Pt_Ti at the TiSi(010)/Si(110) interface, 0.8×10¹⁴ per cm² by r²SCAN (remark: another sort of site lies lower; a nearly equal site gives another shift; the contact is strongly strained; an idealized interface; this method failed its lab check) → impurity segregation energy (interface minus bulk TiSi) -0.97 eV
La in place of Ti at the interface of TiSi(010) on Si(110), 0.8×10¹⁴ per cm² by r²SCAN (remark: the contact is strongly strained; an idealized interface; this method failed its lab check) → impurity segregation energy (interface minus bulk TiSi) -3.50 eV